Calculated properties

tetragonal InGaAs2(112) [zincblende (110)]/tetragonal AlGaAs2(100) [zincblende (110)] junction, fit 3; r²SCAN+rVV10 with dielectric-dependent hybrid r²SCAN band edges (remark: not checked against measurements); valence offset (film less substrate) 0.44 eV; conduction offset (film less substrate) -0.83 eV
In0.3125Al0.4375Ga0.25N/GaN heterojunction, coherently strained to (0001)-oriented GaN; HSE06 with spin–orbit coupling; calculated first layer's gap 2.752 eV; calculated second layer's gap 3.223 eV
cubic C(110)/rhombohedral B6P(10-11); r²SCAN+rVV10; shortest distance across 1.64 Å
P6/mmm BaAg5(11-21) on P63mc GaN(11-20); r²SCAN+rVV10; shortest distance across 2.21 Å; interface dipole -1.32 eV
fcc Ag(111)/rhombohedral GeTe(11-20); r²SCAN+rVV10 (remark: this method failed a lab check: work of separation); work of separation 1.09 J/m²
Mg0.9Sc0.1O1.05 on top of 4H-SiC; dielectric-dependent PBE0 (remark: a learned potential made the glass); calculated insulator gap 5.623 eV
CdS0.5Te0.5/InAs0.6875Sb0.3125 on CdS0.5Te0.5(110); HSE06 with spin–orbit coupling (remark: a layer has next to no gap; this method failed a lab check: barrier for electrons); electron barrier from the first layer into the second -0.541 eV
c-BN(001)–Ni3B interface; r²SCAN with HSE06 band edges (remark: this method failed its lab check); electron barrier 2.78 eV; hole barrier 3.00 eV
GaS monolayer on a Ru(0001) electrode; r²SCAN+rVV10; unrelaxed work of separation 1.291 J/m²; spacing 2.239 Å; work function of the contact 5.149 eV; change of vacuum level on adding the sheet -0.695 eV
HfO2/largely disordered Al3Ti interface, interfacial oxygen 7 nm⁻²; r2SCAN (remark: a learned potential made the glass; this method failed its lab check); effective work function 3.546 eV
cubic Sc2O3(110)/cubic RuSi(110); r²SCAN+rVV10; work of separation 1.97 J/m²; shortest distance across 1.70 Å; interface dipole -3.03 eV
Ge on (001)-oriented Si0.25Ge0.75 with B occupying Ge or Si lattice sites at the interface, 1.59×10¹⁴ per cm²; r2SCAN (remark: the alloy is an ordered stand-in); energy relative to the main interface site (in place of Ge, in the second atomic layer of Ge) 0.00 eV; energy relative to the main interface site (in place of Ge, in the interior of Ge) -0.02 eV